Relaxed structures from a DFT study of B on Si's site next to Te on Si's site in Si (Fd-3m)

They can include metastable forms and reference structures, such as a clean host or a free molecule. Learned potentials proposed many of the starting structures, and made any amorphous part.

A periodic cell (BSi214Te, net moment 1 μB), relaxed in HSE06:
216
Lattice="16.3327 0 0 0 0 16.3327 0 -16.3327 0" pbc="T T T"
Si 6.124 -15.651 0.683
Si 0.687 -15.649 0.687
Si 11.568 -15.649 0.686
Si 3.403 -12.93 0.677
Si 8.846 -12.929 0.683
Si 14.289 -12.93 0.682
Si 0.68 -10.208 0.679
Si 6.125 -10.208 0.677
Si 11.568 -10.206 0.686
Si 3.403 -7.485 0.679
Si 8.844 -7.492 0.687
Si 14.291 -7.486 0.681
Si 0.681 -4.763 0.681
Si 6.125 -4.762 0.682
Si 11.567 -4.765 0.685
Si 3.401 -2.04 0.686
Si 8.844 -2.04 0.686
Si 14.293 -2.039 0.685
Si 4.763 -14.289 2.041
Si 10.204 -14.29 2.046
Si 15.644 -14.292 2.048
Si 2.04 -11.569 2.04
Si 7.484 -11.568 2.042
Si 12.927 -11.571 2.045
Si 10.205 -8.855 2.049
Si 4.764 -8.845 2.04
Si 15.652 -8.847 2.042
Si 2.042 -6.124 2.042
Si 7.487 -6.117 2.048
Si 12.93 -6.127 2.043
Si 4.766 -3.399 2.045
Si 10.207 -3.401 2.045
Si 15.655 -3.402 2.043
Si 2.05 -0.677 2.049
Si 7.485 -0.676 2.046
Si 12.928 -0.679 2.045
Si 3.415 -15.651 3.414
Si 8.844 -15.648 3.409
Si 14.275 -15.648 3.417
Si 0.678 -12.93 3.402
Si 6.122 -12.927 3.4
Si 11.565 -12.931 3.408
Si 3.401 -10.206 3.401
Si 8.846 -10.22 3.414
Si 14.29 -10.208 3.403
Si 0.68 -7.485 3.403
Si 6.125 -7.483 3.402
Si 11.568 -7.491 3.401
Si 3.404 -4.762 3.403
Si 14.292 -4.764 3.402
Si 8.843 -4.747 3.417
Si 0.686 -2.04 3.401
Si 6.126 -2.037 3.408
Si 11.566 -2.038 3.403
Si 2.042 -14.289 4.762
Si 7.479 -14.284 4.766
Si 12.901 -14.294 4.79
Si 4.762 -11.567 4.761
Si 10.202 -11.587 4.782
Si 15.648 -11.571 4.766
Si 12.927 -8.851 4.766
Si 2.04 -8.845 4.764
Si 7.484 -8.847 4.762
Si 4.766 -6.12 4.766
Si 10.204 -6.131 4.756
Si 15.652 -6.124 4.765
Si 2.046 -3.399 4.766
Si 7.489 -3.373 4.79
Si 12.929 -3.401 4.759
Si 4.782 -0.675 4.782
Si 10.207 -0.679 4.768
Si 15.659 -0.676 4.755
Si 0.683 -15.651 6.124
Si 3.4 -12.927 6.122
Si 14.281 -12.932 6.127
Si 0.678 -10.208 6.125
Si 6.122 -10.205 6.122
Si 11.565 -10.213 6.125
Si 3.403 -7.483 6.125
Si 8.846 -7.488 6.124
Si 14.289 -7.488 6.125
Si 0.683 -4.762 6.125
Si 6.127 -4.754 6.127
Si 11.571 -4.773 6.11
Si 3.408 -2.037 6.125
Si 14.301 -2.043 6.11
Si 6.151 -15.648 6.15
Si 11.506 -15.63 6.165
Si 8.843 -12.956 6.15
Si 8.825 -1.978 6.165
Si 10.178 -3.423 7.444
Si 12.951 -0.651 7.444
Si 4.766 -14.284 7.479
Si 15.654 -14.288 7.482
Si 2.042 -11.568 7.484
Si 7.479 -11.571 7.479
Si 12.901 -11.596 7.489
Si 10.204 -8.851 7.485
Si 15.644 -8.854 7.487
Si 4.763 -8.847 7.484
Si 2.049 -6.117 7.487
Si 7.483 -6.126 7.482
Si 12.926 -6.126 7.485
Si 4.791 -3.373 7.489
Si 15.654 -3.398 7.485
Si 2.046 -0.676 7.485
Si 10.05 -14.398 7.593
Si 7.593 -0.522 7.593
B 8.71 -15.515 8.71
Si 11.694 -2.166 8.702
Si 14.297 -15.651 8.845
Si 3.41 -15.648 8.843
Si 6.151 -12.956 8.842
Si 11.506 -12.97 8.824
Si 0.683 -12.929 8.845
Si 3.415 -10.22 8.846
Si 8.844 -10.214 8.843
Si 14.275 -10.223 8.843
Si 0.687 -7.492 8.844
Si 6.124 -7.488 8.845
Si 11.568 -7.491 8.844
Si 8.846 -4.769 8.845
Si 14.298 -4.771 8.84
Si 3.418 -4.747 8.843
Si 0.686 -2.04 8.844
Si 6.165 -1.978 8.825
Si 7.593 -14.398 10.049
Te 10.094 -0.566 10.093
Si 2.046 -14.29 10.204
Si 12.951 -14.25 10.178
Si 4.782 -11.587 10.202
Si 10.207 -11.574 10.207
Si 15.659 -11.561 10.203
Si 2.05 -8.855 10.204
Si 7.485 -8.851 10.204
Si 12.928 -8.85 10.206
Si 4.756 -6.131 10.204
Si 10.205 -6.132 10.205
Si 15.66 -6.132 10.208
Si 2.045 -3.401 10.206
Si 7.445 -3.423 10.178
Si 12.95 -3.423 10.23
Si 4.769 -0.679 10.207
Si 15.66 -0.677 10.205
Si 6.165 -15.63 11.506
Si 8.825 -12.97 11.506
Si 0.686 -15.649 11.568
Si 3.408 -12.931 11.565
Si 14.301 -12.916 11.571
Si 0.686 -10.206 11.567
Si 6.126 -10.213 11.565
Si 11.566 -10.208 11.565
Si 3.401 -7.491 11.567
Si 8.844 -7.491 11.567
Si 14.293 -7.491 11.566
Si 0.686 -4.765 11.566
Si 6.111 -4.773 11.571
Si 11.569 -4.778 11.569
Si 3.404 -2.038 11.565
Si 14.306 -2.041 11.569
Si 11.694 -15.508 11.694
Si 8.703 -2.166 11.694
Si 4.791 -14.294 12.9
Si 15.654 -14.291 12.925
Si 2.046 -11.571 12.927
Si 7.489 -11.596 12.9
Si 12.929 -11.564 12.928
Si 4.766 -8.851 12.926
Si 10.207 -8.85 12.928
Si 15.655 -8.848 12.929
Si 2.043 -6.127 12.929
Si 7.486 -6.126 12.925
Si 12.934 -6.132 12.933
Si 4.759 -3.401 12.928
Si 10.231 -3.423 12.95
Si 15.659 -3.406 12.933
Si 2.045 -0.679 12.928
Si 12.95 -0.703 12.95
Si 10.178 -14.25 12.95
Si 7.445 -0.65 12.95
Si 8.846 -15.651 14.296
Si 3.418 -15.648 14.274
Si 14.298 -15.645 14.298
Si 0.683 -12.93 14.289
Si 6.127 -12.932 14.281
Si 11.571 -12.916 14.301
Si 3.404 -10.209 14.29
Si 8.843 -10.223 14.274
Si 14.292 -10.207 14.291
Si 0.681 -7.486 14.291
Si 6.125 -7.488 14.289
Si 11.567 -7.491 14.292
Si 3.402 -4.764 14.291
Si 8.84 -4.77 14.298
Si 14.291 -4.764 14.291
Si 0.686 -2.039 14.292
Si 6.111 -2.043 14.301
Si 11.569 -2.042 14.305
Si 2.049 -14.292 15.644
Si 4.766 -11.571 15.648
Si 7.487 -8.854 15.644
Si 7.483 -14.288 15.653
Si 12.926 -14.291 15.653
Si 10.204 -11.561 15.658
Si 15.652 -11.571 15.651
Si 2.042 -8.847 15.651
Si 12.93 -8.848 15.654
Si 4.766 -6.124 15.651
Si 10.209 -6.132 15.659
Si 15.653 -6.126 15.653
Si 2.043 -3.402 15.654
Si 7.486 -3.398 15.653
Si 12.934 -3.406 15.659
Si 4.756 -0.676 15.658
Si 10.205 -0.677 15.66
Si 15.659 -0.681 15.659

A periodic cell (BSi214Te, charge +1), relaxed in HSE06:
216
Lattice="16.3327 0 0 0 0 16.3327 0 -16.3327 0" pbc="T T T"
Si 0.832 -4.658 0.575
Si 3.297 -2.193 0.575
Si 6.099 -15.68 0.679
Si 11.564 -15.655 0.682
Si 0.714 -15.631 0.722
Si 3.408 -12.928 0.686
Si 8.84 -12.937 0.68
Si 14.294 -12.925 0.682
Si 0.685 -10.203 0.682
Si 6.126 -10.208 0.683
Si 11.576 -10.201 0.68
Si 3.41 -7.486 0.688
Si 8.847 -7.487 0.683
Si 14.319 -7.46 0.679
Si 6.125 -4.771 0.688
Si 11.567 -4.769 0.686
Si 14.27 -2.075 0.722
Si 8.842 -2.045 0.682
Si 4.763 -14.299 2.041
Si 10.205 -14.291 2.043
Si 2.043 -11.566 2.042
Si 7.486 -11.571 2.042
Si 12.93 -11.566 2.043
Si 4.767 -8.85 2.045
Si 10.21 -8.847 2.042
Si 15.657 -8.841 2.041
Si 2.049 -6.1 2.017
Si 7.489 -6.128 2.045
Si 12.938 -6.124 2.041
Si 4.739 -3.41 2.017
Si 10.205 -3.404 2.042
Si 15.717 -3.423 2.008
Si 2.062 -0.745 2.008
Si 7.48 -0.685 2.041
Si 15.646 -14.28 2.057
Si 12.919 -0.675 2.057
Si 3.402 -15.68 3.377
Si 8.843 -15.655 3.401
Si 14.291 -15.652 3.411
Si 0.686 -12.925 3.409
Si 6.124 -12.933 3.401
Si 11.568 -12.929 3.402
Si 3.405 -10.208 3.404
Si 8.848 -10.209 3.402
Si 14.294 -10.204 3.401
Si 0.686 -7.467 3.383
Si 6.128 -7.489 3.405
Si 11.572 -7.485 3.401
Si 3.41 -4.771 3.402
Si 8.847 -4.766 3.404
Si 14.319 -4.763 3.377
Si 0.681 -2.042 3.403
Si 6.106 -2.047 3.383
Si 11.564 -2.047 3.409
Si 2.046 -14.307 4.748
Si 12.946 -3.407 4.748
Si 7.485 -14.292 4.763
Si 12.928 -14.289 4.765
Si 4.764 -11.571 4.764
Si 10.208 -11.569 4.764
Si 15.653 -11.564 4.764
Si 2.043 -8.835 4.752
Si 7.488 -8.849 4.765
Si 12.931 -8.846 4.763
Si 4.767 -6.128 4.766
Si 10.21 -6.125 4.764
Si 15.657 -6.125 4.758
Si 2.046 -3.407 4.758
Si 7.474 -3.404 4.752
Si 4.764 -0.685 4.758
Si 10.203 -0.681 4.764
Si 15.655 -0.683 4.764
Si 0.682 -15.652 6.121
Si 6.123 -15.655 6.12
Si 11.566 -15.652 6.123
Si 3.402 -12.937 6.117
Si 8.846 -12.93 6.124
Si 14.291 -12.927 6.123
Si 0.684 -10.2 6.117
Si 6.125 -10.209 6.126
Si 11.569 -10.207 6.124
Si 3.405 -7.487 6.124
Si 8.848 -7.486 6.126
Si 14.294 -7.484 6.12
Si 0.685 -4.766 6.12
Si 6.126 -4.766 6.124
Si 11.576 -4.763 6.117
Si 3.405 -2.045 6.12
Si 8.839 -2.045 6.117
Si 14.292 -2.043 6.121
Si 4.766 -14.291 7.482
Si 10.207 -14.291 7.485
Si 15.655 -14.289 7.48
Si 2.046 -11.564 7.481
Si 7.486 -11.569 7.486
Si 12.93 -11.568 7.485
Si 4.764 -8.847 7.488
Si 10.208 -8.847 7.486
Si 15.653 -8.848 7.481
Si 2.043 -6.126 7.483
Si 7.486 -6.125 7.488
Si 12.93 -6.127 7.482
Si 4.765 -3.404 7.483
Si 10.203 -3.407 7.481
Si 15.652 -3.407 7.478
Si 2.046 -0.681 7.478
Si 7.487 -0.681 7.481
Si 12.928 -0.683 7.48
Si 3.405 -15.655 8.842
Si 8.846 -15.652 8.844
Si 14.286 -15.647 8.838
Si 0.679 -12.924 8.841
Si 6.124 -12.929 8.846
Si 11.567 -12.928 8.845
Si 8.846 -10.207 8.847
Si 14.291 -10.207 8.844
Si 0.686 -7.492 8.841
Si 6.124 -7.485 8.85
Si 11.568 -7.485 8.846
Si 3.408 -4.769 8.845
Si 14.294 -4.766 8.842
Si 0.684 -2.045 8.833
Si 6.131 -2.047 8.841
Si 11.563 -2.04 8.841
Si 3.402 -10.201 8.854
Si 8.84 -4.763 8.854
Si 2.053 -14.282 10.199
Si 7.488 -14.289 10.205
Si 12.928 -14.289 10.206
Si 4.766 -11.566 10.208
Si 10.207 -11.568 10.207
Si 15.655 -11.564 10.206
Si 2.046 -8.832 10.224
Si 7.486 -8.846 10.208
Si 12.928 -8.849 10.205
Si 4.763 -6.124 10.216
Si 10.205 -6.127 10.208
Si 15.646 -6.14 10.196
Si 2.041 -3.402 10.196
Si 7.471 -3.407 10.224
Si 12.921 -3.414 10.199
Si 4.779 -0.675 10.196
Si 10.203 -0.683 10.206
Si 15.654 -0.682 10.186
Si 0.653 -15.631 11.548
Si 0.714 -4.806 11.548
Si 3.445 -2.075 11.548
Si 14.27 -2.014 11.548
Si 6.133 -15.652 11.569
Si 11.56 -15.647 11.563
Si 3.405 -12.925 11.572
Si 8.846 -12.927 11.569
Si 14.286 -12.921 11.563
Si 0.682 -10.204 11.569
Si 6.123 -10.204 11.571
Si 11.566 -10.207 11.569
Si 3.402 -7.46 11.596
Si 8.843 -7.484 11.572
Si 14.291 -7.494 11.569
Si 6.099 -4.763 11.596
Si 11.564 -4.766 11.572
Si 8.843 -2.043 11.569
Si 15.544 -3.529 12.821
Si 2.169 -0.572 12.821
Si 4.779 -14.28 12.924
Si 10.203 -14.289 12.932
Si 15.654 -14.269 12.932
Si 2.046 -11.561 12.93
Si 7.487 -11.564 12.931
Si 12.928 -11.564 12.932
Si 4.764 -8.841 12.934
Si 10.203 -8.848 12.931
Si 15.655 -8.848 12.932
Si 7.48 -6.125 12.934
Si 12.919 -6.14 12.924
Si 10.2 -3.407 12.93
Si 7.487 -0.683 12.932
Si 12.908 -0.682 12.932
Si 2.062 -6.091 12.994
Si 4.73 -3.423 12.994
Si 8.843 -15.653 14.292
Si 3.445 -15.631 14.325
Si 14.27 -15.631 14.263
Si 0.684 -12.916 14.294
Si 6.131 -12.925 14.297
Si 11.563 -12.924 14.289
Si 3.405 -10.203 14.295
Si 8.839 -10.2 14.295
Si 14.291 -10.204 14.292
Si 0.681 -7.486 14.292
Si 6.106 -7.467 14.297
Si 11.564 -7.492 14.297
Si 8.842 -4.766 14.295
Si 14.27 -4.806 14.325
Si 6.125 -2.042 14.292
Si 11.555 -2.045 14.294
Si 3.297 -4.658 14.443
Te 0.795 -2.156 14.405
Si 2.041 -14.279 15.651
Si 7.471 -14.307 15.656
Si 12.921 -14.282 15.663
Si 4.765 -11.566 15.653
Si 10.203 -11.564 15.656
Si 15.652 -11.561 15.656
Si 2.046 -8.842 15.657
Si 7.474 -8.835 15.654
Si 12.946 -8.832 15.656
Si 4.739 -6.1 15.659
Si 10.205 -6.126 15.653
Si 15.717 -6.091 15.672
Si 7.481 -3.407 15.657
Si 12.918 -3.402 15.651
Si 4.73 -0.745 15.672
Si 10.2 -0.681 15.656
B 2.17 -3.531 15.78
Si 15.544 -0.572 15.779

A periodic cell (BSi214Te, charge +1), relaxed in HSE06:
216
Lattice="16.3327 0 0 0 0 16.3327 0 -16.3327 0" pbc="T T T"
Si 6.124 -15.651 0.683
Si 0.686 -15.648 0.685
Si 11.569 -15.648 0.688
Si 3.403 -12.929 0.678
Si 8.846 -12.929 0.683
Si 14.291 -12.928 0.683
Si 0.681 -10.207 0.68
Si 6.124 -10.208 0.678
Si 11.568 -10.207 0.685
Si 3.402 -7.486 0.68
Si 8.843 -7.491 0.685
Si 14.292 -7.487 0.681
Si 0.682 -4.764 0.681
Si 6.123 -4.764 0.683
Si 11.566 -4.766 0.685
Si 3.402 -2.041 0.685
Si 8.843 -2.041 0.688
Si 14.293 -2.039 0.685
Si 4.762 -14.288 2.041
Si 10.204 -14.289 2.046
Si 15.645 -14.291 2.048
Si 2.04 -11.569 2.04
Si 7.483 -11.567 2.041
Si 12.927 -11.571 2.045
Si 10.204 -8.854 2.049
Si 4.764 -8.846 2.04
Si 15.652 -8.848 2.042
Si 2.042 -6.125 2.042
Si 7.486 -6.117 2.048
Si 12.93 -6.128 2.042
Si 4.765 -3.4 2.045
Si 10.207 -3.402 2.045
Si 15.655 -3.403 2.042
Si 2.049 -0.677 2.049
Si 7.484 -0.676 2.046
Si 12.93 -0.679 2.045
Si 3.415 -15.65 3.414
Si 8.842 -15.647 3.407
Si 14.275 -15.648 3.417
Si 0.678 -12.929 3.402
Si 6.121 -12.926 3.399
Si 11.565 -12.93 3.408
Si 3.401 -10.206 3.4
Si 8.845 -10.22 3.414
Si 14.29 -10.208 3.402
Si 0.681 -7.486 3.402
Si 6.124 -7.483 3.402
Si 11.568 -7.49 3.401
Si 3.403 -4.763 3.402
Si 14.294 -4.766 3.4
Si 8.843 -4.747 3.417
Si 0.685 -2.041 3.401
Si 6.125 -2.037 3.408
Si 11.566 -2.039 3.401
Si 2.042 -14.288 4.762
Si 7.478 -14.283 4.763
Si 12.903 -14.292 4.789
Si 4.761 -11.566 4.76
Si 10.202 -11.588 4.782
Si 15.649 -11.57 4.764
Si 12.927 -8.851 4.765
Si 2.04 -8.846 4.763
Si 7.483 -8.847 4.762
Si 4.765 -6.121 4.764
Si 10.202 -6.13 4.757
Si 15.653 -6.126 4.764
Si 2.046 -3.4 4.765
Si 7.487 -3.375 4.789
Si 12.93 -3.402 4.755
Si 4.783 -0.675 4.782
Si 10.207 -0.68 4.763
Si 15.658 -0.675 4.757
Si 0.683 -15.651 6.123
Si 6.15 -15.645 6.149
Si 8.84 -12.955 6.149
Si 3.4 -12.926 6.121
Si 14.283 -12.93 6.125
Si 0.678 -10.208 6.124
Si 6.121 -10.205 6.121
Si 11.565 -10.214 6.124
Si 3.403 -7.483 6.124
Si 8.846 -7.488 6.123
Si 14.291 -7.489 6.122
Si 0.684 -4.764 6.122
Si 6.125 -4.755 6.125
Si 11.575 -4.775 6.108
Si 3.409 -2.037 6.124
Si 14.303 -2.047 6.108
Si 11.505 -15.632 6.158
Si 8.827 -1.977 6.158
Si 10.174 -3.424 7.443
Si 12.951 -0.647 7.443
Si 4.764 -14.283 7.478
Si 15.654 -14.286 7.48
Si 2.042 -11.567 7.483
Si 7.478 -11.569 7.478
Si 12.903 -11.594 7.486
Si 10.204 -8.852 7.483
Si 15.645 -8.854 7.486
Si 4.762 -8.847 7.483
Si 2.049 -6.117 7.486
Si 7.48 -6.127 7.48
Si 12.927 -6.13 7.483
Si 4.789 -3.375 7.486
Si 15.657 -3.4 7.483
Si 2.047 -0.676 7.483
Si 10.056 -14.396 7.591
Si 7.591 -0.529 7.591
B 8.718 -15.524 8.718
Si 11.678 -2.15 8.719
Si 14.303 -15.653 8.847
Si 3.408 -15.648 8.842
Si 6.15 -12.955 8.839
Si 11.505 -12.964 8.826
Si 0.683 -12.929 8.845
Si 3.415 -10.22 8.844
Si 8.842 -10.213 8.842
Si 14.275 -10.223 8.842
Si 0.686 -7.491 8.842
Si 6.124 -7.488 8.845
Si 11.569 -7.493 8.842
Si 8.848 -4.775 8.847
Si 14.3 -4.772 8.835
Si 3.418 -4.747 8.842
Si 0.688 -2.041 8.842
Si 6.158 -1.977 8.826
Si 7.591 -14.396 10.056
Te 10.094 -0.566 10.093
Si 2.047 -14.289 10.204
Si 12.951 -14.249 10.174
Si 4.783 -11.588 10.202
Si 10.207 -11.568 10.207
Si 15.658 -11.562 10.202
Si 2.049 -8.854 10.204
Si 7.484 -8.852 10.204
Si 12.93 -8.851 10.206
Si 4.757 -6.13 10.202
Si 10.205 -6.139 10.204
Si 15.658 -6.13 10.209
Si 2.046 -3.402 10.206
Si 7.444 -3.424 10.174
Si 12.951 -3.424 10.236
Si 4.763 -0.68 10.207
Si 15.666 -0.677 10.204
Si 6.158 -15.632 11.504
Si 8.827 -12.964 11.504
Si 0.688 -15.648 11.568
Si 3.409 -12.93 11.564
Si 14.303 -12.914 11.574
Si 0.685 -10.207 11.568
Si 6.125 -10.214 11.564
Si 11.566 -10.207 11.566
Si 3.402 -7.49 11.568
Si 8.843 -7.493 11.568
Si 14.293 -7.491 11.566
Si 0.686 -4.766 11.566
Si 6.109 -4.775 11.574
Si 11.567 -4.785 11.567
Si 3.402 -2.039 11.566
Si 14.313 -2.04 11.567
Si 11.678 -15.525 11.677
Si 8.72 -2.15 11.677
Si 4.789 -14.292 12.902
Si 15.657 -14.289 12.927
Si 2.046 -11.571 12.927
Si 7.487 -11.594 12.902
Si 12.93 -11.56 12.929
Si 4.765 -8.851 12.927
Si 10.207 -8.851 12.929
Si 15.655 -8.848 12.93
Si 2.043 -6.128 12.93
Si 7.484 -6.13 12.927
Si 12.936 -6.133 12.935
Si 4.755 -3.402 12.929
Si 15.661 -3.408 12.935
Si 2.046 -0.679 12.929
Si 10.174 -14.249 12.951
Si 10.236 -3.424 12.951
Si 12.951 -0.708 12.951
Si 7.444 -0.647 12.951
Si 8.848 -15.653 14.302
Si 3.418 -15.648 14.274
Si 14.3 -15.641 14.299
Si 0.684 -12.928 14.291
Si 6.125 -12.93 14.282
Si 11.575 -12.914 14.302
Si 3.403 -10.208 14.29
Si 8.843 -10.223 14.274
Si 14.294 -10.206 14.293
Si 0.682 -7.487 14.291
Si 6.123 -7.489 14.291
Si 11.566 -7.491 14.293
Si 3.401 -4.766 14.293
Si 8.836 -4.772 14.299
Si 14.293 -4.766 14.293
Si 0.686 -2.039 14.293
Si 6.109 -2.047 14.302
Si 11.567 -2.04 14.312
Si 2.049 -14.291 15.644
Si 4.765 -11.57 15.648
Si 7.486 -8.854 15.644
Si 7.48 -14.286 15.654
Si 12.927 -14.289 15.657
Si 10.202 -11.562 15.657
Si 15.653 -11.57 15.653
Si 2.042 -8.848 15.652
Si 12.93 -8.848 15.655
Si 4.764 -6.126 15.653
Si 10.21 -6.13 15.657
Si 15.654 -6.127 15.654
Si 2.043 -3.403 15.655
Si 7.484 -3.4 15.657
Si 12.936 -3.408 15.66
Si 4.757 -0.675 15.657
Si 10.205 -0.677 15.666
Si 15.658 -0.682 15.657
